1. single Si dopant replacing a host atom 2.1 Å under the Mo(110) surface: r2SCAN+rVV10 on rescaled rev-vdW-DF2 geometries (remark: the same calculation in rev-vdW-DF2 missed its lab check on pure metals) substitutional energy of Si at the Mo site (μ_Si and μ_Mo from the pure solids) -0.37 eV, E_seg (vs. equivalent site 4.4 Å deep, negative when this site is preferred) 0.12 eV
2. LuRh2 Laves phase, r2SCAN structure: LAK product of bulk resistivity and electron mean free path, ρ₀λ, for constant mean free path 14.9 ×10⁻¹⁶ Ω m²